First-principles data

tetragonal (P42/nmc) ZrO2 with uncompensated vacancies on 3.12% of the O sites, stress-free, Zr32O62 cell; PBEsol (remark: the same calculation in r2SCAN+rVV10 missed its lab check); energy difference from the polar Pca2_1 phase, E − E(Pca2_1) 20.1 meV per formula unit
clean Si(001)-2×1, calculated in a cell of four dimers, reaction AsH3(g) → AsH2* + H* (dissociative adsorption) at the two atoms of one dimer (bare Si and bare Si), 1.18 nm² cell; rev-vdW-DF2//r2SCAN+rVV10 (remark: r2SCAN+rVV10 missed its lab check on barriers); E_a from the adsorbed state 0.56 eV; E_TS − E(separated reactants) -0.29 eV; E_a,rev 2.00 eV
gas-phase reaction MoCl₂(CO)₃⁻ → MoCl(CO)₃⁻ + Cl; ωB97M-V//ωB97X-D3(BJ) (remark: not checked against measurements); dissociation energy (T = 0 K) 3.01 eV
complex of two neighboring Cl_S defects, one in each S plane, in free-standing single-layer 2H-MoS₂; HSE06 (remark: not checked against measurements); complex binding energy (neutral pair from neutral constituents, isolated defects minus complex) 0.26 eV
fluorine interstitial (F_i) in a-In-Ga-Zn-O with In:Ga:Zn = 1:3:6, fluoride site at q = -1, F–Zn bond lengths 2.06, 2.10 and 2.23 Å, E_F at the CBM, referenced to ½F₂; r2SCAN (remark: a learned potential made the glass; not checked against measurements; one site in one model); defect formation energy, q = -1 -3.60 eV
CH₂CHCHCHO(ads) on Rh(111); rev-vdW-DF2; net QTAIM charge on the adsorbate -0.39 e; ΔWF on adsorption, 1.01 nm² per adsorbate -0.60 eV; highest harmonic wavenumber of the adsorbate 3097 cm⁻¹
B4 zinc oxide, N incorporated on the O sublattice, charge 0, spin 1/2, about Cs symmetry, nucleus: Zn with 3 O at 1.95 to 1.99 Å and 1 N at 1.98 Å, 1.98 Å from the atom with the most spin, mean of 2 alike; r2SCAN on HSE06 geometries (remark: its structure isn't quite that of the measured centre); ⁶⁷Zn quadrupolar coupling constant C_Q 5.85 MHz; spin density integrated over the atom's Voronoi cell 0.037 electrons
amorphous In-Ga-Zn oxide (In:Ga:Zn = 4:1:1), Ga atom (bonded to 5 O; 3.43 Å from the defect) at an O vacancy (charge +2; the missing O was bonded to 3 In and 1 Zn; nearest metals In at 2.4 Å, In at 2.4 Å, In at 2.5 Å, Zn at 2.5 Å and Zn at 3.2 Å); r2SCAN (remark: such values missed their lab check; a learned potential made the glass; the sign means little, as η is near 1); ⁷¹Ga C_Q -12.2 MHz; electric-field-gradient (EFG) asymmetry η 0.96